DFT results

HSE06 hybrid DFT predicts that a neutral As vacancy (site 1 of 4) in Ga3BAs4 in P1 (32-atom cell, from the pure elements) (remark: doubtful: it includes the strain energy of another functional's geometry) has a formation enthalpy of 3.21 eV.
r²SCAN+SOC gives neutral Ga on the Nb site in Ga1 Nb2 Zn3 in R-3m (24-atom supercell, referenced to the pure elements) a formation enthalpy of 2.03 eV.
SevenNet-l3i5 (machine-learned potential) predicts that a neutral Mg-on-Hg antisite (next to 3 S and 1 Se) in MgHg3S3Se in R3m (32-atom cell, from the pure elements) has a formation enthalpy of -2.30 eV.
r2SCAN meta-GGA predicts that a neutral Cu vacancy in LaCu4In in F-43m (24-atom cell, from the pure elements) has a formation enthalpy of 0.87 eV.
DFT (PBEsol) predicts that a neutral Sb-on-Se antisite in La4SbP2Se in P2/m (32-atom cell, from the pure elements) has a formation enthalpy of 1.90 eV.
DFT (PBEsol) gives a neutral O monovacancy (next to 3 Cd and 1 In) in Cd6 Cu1 In1 O8 in P-42m (32-atom supercell, referenced to the pure elements) (remark: doubtful: it relaxed to a cell whose proportions differ from the given one's by over 8%) a formation enthalpy of 2.94 eV.
DFT-LDA gives neutral H in an interstitial position in Ca1 In2 O6 Sn1 in R3 (30-atom supercell, referenced to the pure elements) (remark: doubtful: it includes the strain energy of another functional's geometry) a formation enthalpy of 0.21 eV.
DFT (PBEsol) predicts that a neutral In vacancy in InAl3P3As in C2 (48-atom cell, from the pure elements) has a formation enthalpy of 2.92 eV.
HSE06 hybrid DFT gives a neutral P monovacancy (next to 4 In) in ordered In0.8Ga0.2P0.4Sb0.6 in P1 (30-atom supercell, referenced to the pure elements) (remark: doubtful: it includes the strain energy of another functional's geometry) a formation enthalpy of 2.66 eV.
r2SCAN meta-GGA gives neutral Cd on the Hg site (next to 3 S and 1 Te) in ordered Cd0.5Hg0.5S0.5Te0.5 in R3m (32-atom supercell, referenced to the pure elements) a formation enthalpy of -1.03 eV.
r²SCAN+SOC predicts that a neutral Ga monovacancy in Ba1 Ga1 Zn1 in P63/mmc (24-atom supercell, referenced to the pure elements) has a formation enthalpy of 1.16 eV.
PET-MAD-S 1.6 (machine-learned potential) predicts that neutral Ca on the Sr site in Ca2 Ga2 Sr1 in P4/mbm (30-atom supercell, referenced to the pure elements) has a formation enthalpy of -0.18 eV.
r2SCAN meta-GGA predicts that neutral I on the Pb site in Cs1 I3 Pb1 in Cmcm (30-atom supercell, referenced to the pure elements) (remark: doubtful: the cell, or its vacuum, may be too small for this result) has a formation enthalpy of 3.27 eV.
optB86b-vdW predicts that a neutral native vanadium interstitial in C2 Si1 V1 in P3m1 (48-atom supercell, referenced to the pure elements) (remark: doubtful: it includes the strain energy of another functional's geometry) has a formation enthalpy of 0.41 eV.
r2SCAN meta-GGA gives a neutral Sb vacancy in Ti6CSb2 in P-62m (27-atom cell, from the pure elements) a formation enthalpy of 3.44 eV.
HSE06 hybrid DFT gives a neutral Ni monovacancy (next to 9 Ni and 2 P) in La1 Ni8 P2 in C2/m (33-atom supercell, referenced to the pure elements) (remark: doubtful: it includes the strain energy of another functional's geometry) a formation enthalpy of 1.20 eV.
rMS-RPBEl predicts that a neutral Al monovacancy in Al2 Au1 Zr1 in P4/mmm (32-atom supercell, referenced to the pure elements) (remark: doubtful: it includes the strain energy of another functional's geometry) has a formation enthalpy of 2.13 eV.
PET-OMat-S (machine-learned potential) gives a neutral Mg vacancy in Mg2Zr2Ti in I4/mmm (65-atom cell, from the pure elements) a formation enthalpy of 1.23 eV.
vdW-DF-cx gives a neutral P monovacancy (site 3 of 4) in In7 P4 Sb3 in P1 (28-atom supercell, referenced to the pure elements) a formation enthalpy of 1.95 eV.
PET-OMat-S (machine-learned potential) gives neutral Co on the B site in B4 Co1 Fe7 in Amm2 (36-atom supercell, referenced to the pure elements) a formation enthalpy of 2.13 eV.
r2SCAN meta-GGA gives a neutral native Ac interstitial in Ac1 Na1 Te2 in R-3m (28-atom supercell, referenced to the pure elements) (remark: doubtful: a label or description may not fit the structure that was computed) a formation enthalpy of 0.91 eV.
DFT (PBEsol) predicts that a neutral Sb monovacancy (5-fold site) in Pd4 Sb4 Sr3 in Immm (33-atom supercell, referenced to the pure elements) has a formation enthalpy of 2.83 eV.
r²SCAN+rVV10 predicts that neutral Te on the I site in Br4 I2 Rb2 Te1 in I4/m (36-atom supercell, referenced to the pure elements) has a formation enthalpy of 2.23 eV.
DFT (PBEsol) predicts that a neutral In vacancy (next to 4 Ag and 4 In) in Sr3Ag8In3 in C2/m (28-atom cell, from the pure elements) has a formation enthalpy of 0.97 eV.